Simulation summary

Ca2PdPt in Fm-3m by r²SCAN -> interband ε2 (3 eV) 5.0, interband ε2 (5 eV) 3.7
EuCuGa3 in I4mm by r²SCAN -> interband ε2 (3 eV) 13, interband ε2 (5 eV) 6.7
InSn3 in P21/m by r²SCAN -> interband ε2 (3 eV) 9.2, interband ε2 (5 eV) 2.3
YSn5 in Pmmn by r²SCAN -> interband ε2 (3 eV) 15, interband ε2 (5 eV) 4.4
Sr3Pd4Sb4 in Immm by r2SCAN+rVV10 -> interband ε2 (0.5 eV) 48, interband ε2 (0.75 eV) 22, interband ε2 (1 eV) 19, interband ε2 (1.25 eV) 11, interband ε2 (1.5 eV) 11, interband ε2 (2 eV) 8.1
Sr2Rh5Si4 in Fmmm by r²SCAN -> interband ε2 (0.5 eV) 44, interband ε2 (0.75 eV) 27, interband ε2 (1 eV) 19, interband ε2 (1.25 eV) 20, interband ε2 (1.5 eV) 15, interband ε2 (2 eV) 11
Y2Pd3Ag4 in C2/m by r²SCAN -> interband ε2 (3 eV) 13, interband ε2 (5 eV) 7.0
CaAg3Au in I4mm by r²SCAN -> interband ε2 (3 eV) 4.0, interband ε2 (5 eV) 4.5